{"formula": "dangling bond on a Si atom back-bonded to three Si atoms, with H added, near the interface between HfSiO4 and Si(001)", "case": "0.6 Å from the bottom HfSiO4/Si(001) interface (interface 2), on the Si side", "xc": "r²SCAN", "remark": "one site in one model; a lower structure may be missing; the same calculation in HSE06 missed its lab check", "H binding energy for a Fermi level at the top of the Si valence band, measured from interstitial H lying 7.9 Å into the Si (positive means bound) [eV]": 2.20, "binding energy with respect to the hydrogen interstitial 7.9 Å deep in the silicon (positive when bound) for a Fermi level in the middle of the silicon band gap [eV]": 2.58, "energy gained on trapping H from an interstitial site 7.9 Å deep in the Si with EF at the bottom of the Si conduction band [eV]": 2.39}